Crystal	Symmetry	Case	Theory	Remark	Result
isolated Ta adatom at the B-type step (triangular microfacet) on Ru(0001)	-	-	transition-state theory on PBEsol	the same calculation in r2SCAN+rVV10 missed its lab check on barriers	Γ_hop per path on the terrace at 25 °C 4200 s⁻¹; Γ_hop per path on the terrace at 100 °C 240000 s⁻¹; Γ_hop per path on the terrace at 250 °C 2.3e+07 s⁻¹; Γ_hop per path on the terrace at 400 °C 3e+08 s⁻¹
HfZrO4	Pc	La on Zr's site next to Y on Hf's site, an ordered alloy, in its lowest form at each charge	DFT-r2SCAN	not checked against measurements	algebraically smallest eigenvalue of P_ij, the elastic dipole tensor, in the 0 charge state (positive if the crystal expands) 23.2 eV; intermediate eigenvalue of the elastic dipole tensor in charge state 0 (positive for lattice expansion) 27.7 eV; elastic dipole tensor, max. principal value (q = 0, > 0 for expansion) 33.2 eV
AlN (aluminium nitride)	-	titanium–sulfur complex (Ti(Al)–S(N)), charge 0, spin 1, about C3v symmetry, nucleus: Al with 4 N at 1.86 to 1.94 Å, 2.72 Å from the atom with the most spin, mean of 3 alike	DFT-HSE06	-	²⁷Al nuclear quadrupole coupling constant (NQCC) 2.76 MHz; asymmetry parameter η 0.75; net unpaired spin inside the atomic Voronoi polyhedron 0.028 electrons; spin-up minus spin-down p occupation in the atom's PAW sphere 0.001 electrons; N_d↑ − N_d↓ in the atom's PAW sphere 0.008 electrons
hexagonal 2H-MoSe₂ (P63/mmc) with Mo sites 4.17% occupied by Zr (6.7×10²⁰ dopants/cm³)	-	layered crystal in bulk form, neutral dopant superlattice, r2SCAN+rVV10 cell parameters of the undoped host, SOC excluded	HSE06 on r²SCAN+rVV10 geometries	not checked against measurements	theoretical intrinsic band gap of the host material 1.388 eV
nitrogen vacancy with an added fluorine atom near the interface of SiO₂ deposited on GaN(1-100)	-	0.5 Å from interface 1 on the GaN side	HISS	one site in one model; a metastable level in HSE06; the same calculation in HSE06 missed its lab check	Fermi level position above the GaN VBM where the stable charge state changes between +2 and +1 2.31 eV; Fermi level position above the GaN VBM where the stable charge state changes between +1 and 0 1.96 eV
Si (elemental silicon)	-	beryllium substitutional, charge -1, spin 1/2, about Cs symmetry, nucleus: Si with 4 Si at 2.36 to 2.38 Å, 5.78 Å from the atom with the most spin, mean of 2 alike	r²SCAN on HSE06 geometries	probably depends on the cell's size; the isotropic part lacks core polarization	Fermi-contact hyperfine coupling a for silicon-29 -13.4 MHz; A_dip(²⁹Si) (A∥ = A_iso + 2A_dip) -4.54 MHz
SiO₂(101) (α-cristobalite, 4.9 single silanols/nm²)	-	band of the Hf-Cl stretch of Cl bonded to Hf (2 modes per cell) at the reacting site after the step O-HfCl3* + H2O2 → O-HfCl2(OOH)* + HCl (earlier: HfCl4 binds at O-H and loses Cl as HCl), supercell cross-section 1.6 nm²	rev-vdW-DF2	not checked against measurements; the product may have lower forms; less sure, as it couples to atoms that were held	IR band intensity per simulation cell (electric field along the surface normal) 41 km/mol
unsupported 6-cation-layer (111) slab cleaved from ferroelectric o-Hf₀.₅Zr₀.₅O₂ (Pca21)	-	polar axis c, Hf and Zr in alternate planes, with 1 × (OH⁻ added on the positive face and H⁺ added on the negative face), doped with 2 Y for Hf and 1 O vacancy per 45 Å² cell, dopants in the outermost cation layer at the polarization's negative face	one-shot HSE06 on r²SCAN+rVV10 orbitals and geometries	not checked against measurements; includes a lasting rearrangement of the host; sensitive to the arrangement of H; the k-mesh can miss a band edge	ionization energy (IE) of the surface toward which the polarization points 7.35 eV; ionisation potential at the negatively polarised face 5.79 eV; electron affinity (EA) on the face with positive polarisation charge 2.52 eV; χ (P⁻ surface) 0.97 eV; theoretical energy gap (counting any surface states) 4.82 eV
MgO (magnesium monoxide)	-	palladium-for-magnesium substitution, charge -1, spin 1/2, about D4h symmetry, nucleus: Mg with 6 O at 1.99 to 2.12 Å, 4.23 Å from the atom with the most spin, mean of 4 alike	PBEsol on HSE06 geometries	-	²⁵Mg quadrupolar coupling constant C_Q -4.86 MHz; net unpaired spin inside the atomic Voronoi polyhedron 0.006 electrons
amorphous In-Ga-Zn-O (In:Ga:Zn = 3:2:1)	-	O atom (bonded to 1 In and 2 Ga at 1.79 to 2.12 Å) (the lower in coupling of 2 such), pristine, quenched model 4	HSE06 on r²SCAN geometries	such values missed their lab check; a learned potential made the glass	¹⁷O NMR quadrupolar coupling parameter C_Q 5.59 MHz
gaseous Co(SiH3)	-	name: (silyl)cobalt	binary-encounter-Bethe (BEB) theory on G0W0 levels//ωB97X-D3(BJ)	not checked against measurements	total cross section for ionization by electron impact at 8 eV 0.0260 Å²; total cross section for ionization by electron impact at 10 eV 0.375 Å²; total cross section for ionization by electron impact at 12 eV 0.992 Å²; total cross section for ionization by electron impact at 15 eV 2.38 Å²; total cross section for ionization by electron impact at 20 eV 4.37 Å²; total cross section for ionization by electron impact at 30 eV 6.91 Å²
indium zinc oxide (amorphous, 2 In per 1 Zn)	-	Zn atom (bonded to 5 O; 2.36 Å from the defect) at interstitial H (charge -1; as a hydroxyl; nearest metals Zn at 2.1 Å, Zn at 2.4 Å, In at 2.7 Å, In at 2.8 Å and In at 2.9 Å)	HSE06 on r²SCAN geometries	such values missed their lab check; a learned potential made the glass; it may ionize in a larger cell; metals trap two of the electrons, and in HSE06 such forms are almost never as stable as charge +1	nuclear quadrupole coupling constant C_Q of ⁶⁷Zn 19.7 MHz
interstitial F at the coincidence interface of Pnma NiSi(010) with Ta-terminated WC-type TaN(0001)	-	one solute per 1.42 nm² of interface, lattice-matched at 5:19 surface cells with a 7.4° twist, mismatch strain of 3.5% and -3% taken up by TaN	RPBE	the same calculation in r2SCAN missed its lab check; an idealized interface, with no sites tried inside the TaN; the conductor would break within itself first	Rice-Wang change in work of separation per solute atom, solute on the NiSi fracture surface (negative if embrittling) -2.58 eV
clean RuAl(110)	-	ordered monolayer of the carboxylic acid C13H10O2 (R-COOH → RCOO* + ½ H2, R = biphenyl-4-yl)	r²SCAN+rVV10 on rev-vdW-DF2 geometries	this kind of calculation missed its lab check; r2SCAN+rVV10's magnetism here may be an artefact	packing density with the lower energy per molecule (3.19 vs. 3.99) 3.99 molecules/nm²
gaseous Cr(OH)	-	name: hydroxochromium	binary-encounter-Bethe (BEB) theory on G0W0 levels//ωB97X-D3(BJ)	not checked against measurements	maximum total electron-impact ionization cross section 7.07 Å²; electron energy at the ionization cross section maximum 86 eV
polar orthorhombic hafnium(IV) oxide	Pca2₁, orthorhombic	nitrogen-for-oxygen substitution, O site, CN = 3 (Hf), d_avg = 2.10 Å, M = 0 μB (q = +3), 1 μB (q = +2)	DFT-HSE06	it has rearranged away from the named sites; a lower electronic state was found; such energies were too low in their lab check	classical (Franck-Condon) emission energy for radiative electron capture at charge +3 0.63 eV; vertical photoionisation energy for hole release from charge state +3 5.46 eV
Co(Me-amd)2 adsorbed on Co/Si-terminated CoSi2(110)	-	Me-amd: N,N'-dimethylacetamidinate	detailed balance with unit sticking on r²SCAN+rVV10//rev-vdW-DF2	the same calculation in rev-vdW-DF2 missed its lab check on binding energies; may be bound too weakly, as this method favours another spin	log10 k_des (s⁻¹) at 200 °C -14.6; log10 k_des (s⁻¹) at 300 °C -7.7; log10 k_des (s⁻¹) at 400 °C -2.9
interstitial Sr in a-Si:H with 10 at.% H	-	q = +2, cell-to-cell mean	r²SCAN+rVV10 on r²SCAN geometries	not checked against measurements; a learned potential made the glass; a lower path may be missing; a saddle is unconfirmed	diffusion barrier for 10 Å of travel starting at the global-minimum site 3.26 eV
breaking of the Si-Ge bond in a cluster model of SiGe, SiH₂(GeH₃)-GeH₃, on reaction with OH⁻ in the aqueous phase	-	etchant 1 mol dm⁻³, 1 additional explicit solvent water, associative mechanism	DLPNO-CCSD(T)/CBS//B3LYP-D4 plus ωB97M-V/SMD solvation	this method missed its lab check; with so few waters the separated reactants lie too high, so the etchant seems too reactive	free energy of the product complex with respect to the isolated reactants at 25 °C -68.2 kJ/mol
clean m-ZrO₂(001)	-	etch step SF4(g) → 2 F (each on 2 Zr) + SF2 (on 1 O), with the surface's Zr-O parted (SF4 breaking its S-F bond), 1.07 nm^2 surface supercell	RPBE//r²SCAN+rVV10	not checked against measurements; the surface is metastable, as it has a lower form	product energy with respect to the separated reactants -3.65 eV
GaP (gallium monophosphide)	F-43m, cubic	vacant Ga site at the P-core 30° Shockley partial dislocation, Burgers vector 1/6⟨112⟩, line along ⟨110⟩, glide plane (111), core structure: glide set, with its core atoms paired along the line, one defect per 15.4 Å of line	HSE06 on r²SCAN geometries	the same calculation in r2SCAN missed its lab check in Si; includes the potential of a charged line, which depends on the cell; a neighbour fills the vacancy at the core or in the bulk	defect–dislocation interaction energy, attraction counted as positive, Fermi energy 0.36 eV above the valence band edge 1.20 eV; defect–dislocation interaction energy, attraction counted as positive, Fermi energy 1.34 eV above the valence band edge 1.30 eV
BN	-	recoiling N atom, hexagonal BN structure, bonded to 3 B, 192-atom cell at 0 K, at r2SCAN+rVV10's lattice, kicked about 3° off [-1010], 3° from pointing at a bonded neighbour, on a line that passes 0.1 Å from the B atom 1.4 Å ahead, one trajectory after a recoil of 88.7 eV	r²SCAN molecular dynamics	-	kinetic energy of the primary knock-on atom at 2.27 fs 42.82 eV; kinetic energy of the primary knock-on atom at 3.75 fs 2.99 eV; kinetic energy of the primary knock-on atom at 5.07 fs 1.13 eV; kinetic energy of the primary knock-on atom at 7.7 fs 1.43 eV; kinetic energy of the primary knock-on atom at 11.78 fs 2.93 eV; kinetic energy of the primary knock-on atom at 17.43 fs 5.46 eV
aqueous-phase reaction of HF with SiF₃-SiH₂SiH₃ (Si cluster model) that breaks the Si-Si bond	-	with 3 extra explicit water molecules and 1 M etchant, via an associative route	ωB97M-V/SMD//B3LYP-D4	this method missed its lab check; the change with temperature is unreliable; B3LYP-D4 and ωB97M-V disagree, so the saddle may be misplaced	Gibbs free energy barrier at 80 °C (largest rise from the reactants or any preceding minimum) 101.2 kJ/mol; log₁₀(k_TST/s⁻¹) per bond (80 °C, [etchant] = 1 M) -2.1
bare Pt(111)	-	ordered monolayer of the carboxylic acid C5H10O2 (R-COOH → RCOO* + ½ H2, R = butyl), 5 molecules per nm², 1 per cell	rev-vdW-DF2	-	no. of gauche bonds in tails 0 per cell; number of adsorbate–surface bonds averaged over the molecules 2 per molecule; average length of the bonds between the molecule's oxygen and surface platinum 2.12 angstrom
hydroxylated α-Al₂O₃(0001) (15.3 bridging OH/nm²)	-	band of the antisymmetric C-H stretch of CH2 bonded to two C (mixed with the antisymmetric C-H stretch of CH2 bonded to C and Si; antisymmetric C-H stretch of CH3 bonded to C; one mode per cell) at the reacting site after the step O-H* + Si(nPr)Cl3 → O-Si(nPr)Cl2* + HCl, supercell cross-section 1.4 nm²	r²SCAN+rVV10	such values missed their lab check in r2SCAN+rVV10; the product may have lower forms	harm. freq. 3085 cm^-1; anharmonic vibrational frequency in the Morse approximation 2957 cm^-1; harmonic vibrational frequency upon H-to-D isotopic substitution 2283 cm^-1
MoSSe (S-Mo-Se upward) sliding atop MoSSe (Se-Mo-S upward) from AbA BcB to AbA CaC stacking	-	in-plane lattice strained -4% along both axes, site letters run upward, cations lowercase and anions uppercase	optB86b-vdW	not checked against measurements; sensitive to the choice of valence shells	interlayer binding energy 25.71 meV/Å^2; sliding barrier ΔE 14.33 meV per unit cell; sliding barrier per area ΔE/A 1.726 meV/Å^2; maximum interlayer shear stress 490 MPa
V₂AlC (vanadium aluminium carbide)	P6₃/mmc, hexagonal	yttrium diffusion via vacancies, on the Al sublattice, in a pair with one Al vacancy	DFT-r2SCAN	in the lowest pair an atom of V has filled the Al vacancy and left its own site empty	Y magnetic moment in the lowest-energy configuration 0.03 μB; ground-state relaxation volume 8.8 Å3; shortest Y–C interatomic distance in the most stable configuration 2.38 angstrom; shortest Y–V interatomic distance in the most stable configuration 2.75 angstrom; shortest Y–Al interatomic distance in the most stable configuration 2.76 angstrom
model 4 of the polar SiO₂/4H-SiC interfaces	-	C atom (bonded to 1 C at 1.65 Å and 3 Si at 1.88 to 1.95 Å; 1.2 Å from the defect's centre; 1.3 Å into the 4H-SiC from the interface at the Si face (0001) of 4H-SiC) at a regular C-C bond with added 2 H (charge +2; 0.1 Å into the 4H-SiC from the interface at the Si face (0001) of 4H-SiC) in a stack	r²SCAN ΔSCF on HSE06 geometries	atoms' shifts narrowly missed their lab check; one small model of the interface; a bond of the stack has broken; the named bond stays whole, and another breaks	C 1s chemical shift relative to the same atom in the absence of the defect 1.09 eV
amorphous In-Ga-Zn-O (In:Ga:Zn = 1:2:1)	-	O atom (bonded to 2 Ga and 1 Zn; 3.23 Å from the defect) at an O vacancy holding two H (charge +2; as one H on metal and a hydroxyl; the missing O was bonded to 2 Ga and 1 Zn; nearest metals Ga at 1.6 Å, Zn at 2.7 Å, Ga at 2.8 Å, Ga at 2.8 Å and Ga at 3.1 Å)	HSE06 on r²SCAN geometries	such values missed their lab check; a learned potential made the glass	¹⁷O NMR quadrupolar coupling parameter C_Q 5.59 MHz
pristine Rh(111)	-	ordered monolayer of the carboxylic acid C7H5F9O2 (R-COOH → RCOO* + ½ H2, R = 1H,1H,2H,2H-perfluorohexyl), coverage 2.3 molecules nm⁻², 1 per surface cell	optB88-vdW on rev-vdW-DF2 geometries	not checked against measurements; noisy by about 0.05 eV	surface work function prior to functionalisation 5.46 eV
gallium zinc oxide (amorphous, 2 Ga per 1 Zn)	-	Zn atom (bonded to 4 O; 2.54 Å from the defect) at interstitial H (charge +1; as a hydroxyl; nearest metals Ga at 2.4 Å, Zn at 2.5 Å, Zn at 2.6 Å, Ga at 2.7 Å and Ga at 3.0 Å)	HSE06 on r²SCAN geometries	such values missed their lab check; a learned potential made the glass; includes a lasting rearrangement of the glass	nuclear quadrupole coupling constant C_Q of ⁶⁷Zn 22.2 MHz
indium zinc oxide (amorphous, 1 In per 3 Zn)	-	Zn atom (bonded to 4 O and 1 H; to 4 O without the defect; 1.68 Å from the defect) at interstitial H (charge -1; as H on metal; nearest metals Zn at 1.6 Å, Zn at 1.7 Å, Zn at 2.8 Å, Zn at 3.1 Å and Zn at 3.2 Å)	DFT-r2SCAN	not checked against measurements; a learned potential made the glass; usually not the lowest form at this charge; includes a lasting rearrangement of the glass; without the cell's charged background, about 0.2 eV higher per unit of positive charge; with the core hole its sign may differ	initial-state Zn 1s core-level shift (CLS) from the mean Zn binding energy in the defect-free film 0.06 eV; initial-state zinc 1s core-electron binding energy minus that of the same atom without the defect -0.11 eV